DFT results

- Cd3HgMg2O6 [P1]: DFT-r2SCAN average distance from Cd to its 4 nearest neighbors 2.214 Å
- La6Ru6ZnCd2 [Immm]: DFT-r2SCAN average distance from Cd to its 4 nearest neighbors 2.847 Å
- Mg3ZnCd2Se3Te3 [Cm]: DFT-PBEsol average distance from Cd to its 4 nearest neighbors 2.740 Å, average distance from Zn to its 4 nearest neighbors 2.569 Å
- ZnCdN12 [P1]: DFT-r2SCAN average distance from Cd to its 4 nearest neighbors 2.266 Å
- Gd3Pd3CdSn2 [Amm2]: DFT-PBEsol average distance from Cd to its 4 nearest neighbors 2.846 Å
- ZnCdHgS3 [Cc]: DFT-HSE06 average distance from Cd to its 4 nearest neighbors 2.546 Å, average distance from Zn to its 4 nearest neighbors 2.357 Å